DFT results

* PbRbAs (P63mc, no. 186), neutral arsenic vacancy defect (Vac_As), relative to the pure elements, supercell of 24 atoms: DFT (r2SCAN) (remark: doubtful: the cell, or its vacuum, may be too small for this result) formation energy 1.6 eV
* α-quartz silicon dioxide: DFT (PBEsol) lattice constant a 4.958 Å, lattice constant c 5.453 Å [lab value: a = 4.9, c = 5.4 Å (quartz, single crystal)]